Calculated properties

Calculations on AlCl(NH2)⁺ → Al(NH2)⁺ + Cl (gas phase) with ωB97M-V//ωB97X-D3(BJ) (remark: not checked against measurements) yield a dissociation energy at 0 K of 4.49 eV. Calculations on VI2⁺ → VI⁺ + I (gas phase) with ωB97M-V//ωB97X-D3(BJ) (remark: not checked against measurements; includes a large, rough spin-orbit shift) yield a dissociation energy at 0 K of 1.69 eV. With ωB97M-V//ωB97X-D3(BJ), we obtain for anion dissociation (GeH(CF3)⁻ → Ge(CF3)⁻ + H, gas phase) (remark: not checked against measurements) a dissociation energy at 0 K of 2.90 eV. Calculations on anion dissociation (SiHClBrI⁻ → SiClBrI⁻ + H, gas phase) with ωB97M-V//ωB97X-D3(BJ) (remark: not checked against measurements) yield a dissociation energy at 0 K of 1.60 eV.